First-principles data

Compound & Space group & System & Method & Energy of substitution [eV] \\
\hline
CuAl2-type AgIn₂ & - & substitutional Ta impurity at the In site, 1-in-16 replacement & DFT-PBEsol & 2.17 \\
HfPtSi (hafnium platinum silicide) & Pnma & substitutional Fe impurity at the Pt site, 1-in-8 replacement & hybrid DFT (HSE06) & 1.92 \\